First-principles data

formula, system, method, shortest Mg–Ni interatomic distance involving the solute [Å], shortest Mg–Si interatomic distance involving the solute [Å], Bader partial charge of the Mg impurity atom [e], V_Voronoi of the Mg solute [Å3]
Si-site Mg at the (011) twin boundary in NiSi (MnP structure type), "most stable site, one solute atom per 0.66 nm²", DFT-r2SCAN, 2.44, 2.72, 1.58, 14.1